First-principles data

gaseous ClF, name: chlorine monofluoride by binary-encounter-Bethe (BEB) theory on Hartree-Fock orbitals with an ωB97M-V threshold (remark: not checked against measurements) → total ionization cross section at an incident electron energy of 200 eV 3.41 Å², total ionization cross section at an incident electron energy of 500 eV 2.11 Å², total ionization cross section at an incident electron energy of 1000 eV 1.31 Å²
splitting of CH₃C(CH₂)(CH₃)N* into CH₃C(CH₃)N* and CH₂* on the TaSi₂(10-12) surface with silicon as the outermost layer by rev-vdW-DF2 (remark: the barrier may be far too high, as the path may not begin at the reactant's lowest pose) → C–C distance at the transition state (breaking bond) 2.19 Å, magnitude of the imaginary frequency at the transition state in the rigid-slab approximation 447 cm-1, transition-state net Bader charge of the adsorbate -1.90 e, zero-point energy correction to the forward activation energy -0.11 eV
gas-phase ion-pair formation e⁻ + BH(OtBu) → B(OtBu)⁺ (as loosely held pieces) + H⁻ + e⁻ by r²SCAN-D4//ωB97X-D3(BJ) (remark: not checked against measurements) → reaction threshold energy from thermochemistry at 0 K 9.69 eV
bare Si(100) in the p(2×2) buckled-dimer reconstruction, N atom (in N2, which has no bond to the surface; bonded to N; one of 2 alike) of reacted N2O (split into N2 (with no bond to the surface) and O (on Si)), adsorbed at an areal density of 0.85/nm² by r²SCAN ΔSCF on r²SCAN+rVV10 geometries (remark: other products may be lower; less sure, as electrons probably drifted into a level that the hole pulls down; a charge-transfer final state, so the main line may lie higher) → N 1s XPS peak position on a binding-energy scale zeroed at the adsorbate-free surface's vacuum level and calibrated with one measured line 405.99 eV
adsorbed CH₃C(CH₂)CH₃ on the Mo–Si-terminated t-MoSi₂(110) surface (t = tetragonal) by r²SCAN+rVV10//rev-vdW-DF2 (remark: the same calculation in rev-vdW-DF2 missed its lab check on binding energies) → harmonic ΔG_ads at 200 °C, 10 Pa 0.08 eV, harmonic ΔG_ads at 300 °C, 10 Pa 0.38 eV, harmonic ΔG_ads at 400 °C, 10 Pa 0.67 eV
the aqueous cleavage of the W-O bond of WO2(OH)-OWO2OH (a cluster model of WO3) by Cl⁻, 3 further explicit waters, etchant at 1 mol/L, a path on which the metal first binds the new group by B3LYP-D4/C-PCM (remark: this method missed its lab check; the metal has fewer neighbors than in many solids, so may react far more easily than its film; the metal may hold too few waters; ωB97M-V's barriers on metals are below measured ones; forms with a further bridge, which can be much lower, were left out) → G(top) − G(bottom) at 25 °C for the two points that set the ωB97M-V barrier 46.1 kJ mol⁻¹
Al at a Σ = 7 (0001) twist boundary in hcp Ru, solute on the roomiest Ru site, 1.33 nm² of boundary per solute atom by r2SCAN (remark: this method missed its lab check) → segregation energy relative to a substitutional site in bulk Ru (negative = favorable segregation) -0.51 eV
hydroxylated monoclinic ZrO2(-111), with 4.5 bridging OH per nm², reaction O-H* + O-Zr(NEtMe)3* → (O)2Zr(NEtMe)2* + HNEtMe (later ligand exchange; following O-H* + Zr(NEtMe)4 → O-Zr(NEtMe)3* + HNEtMe; the grafted Zr is bonded to two O of the surface), 1.33 nm² cell by RPBE//r²SCAN+rVV10 (remark: r2SCAN+rVV10 missed its lab check on barriers) → activation energy Ea 0.62 eV, reverse activation energy from the adsorbed products 0.66 eV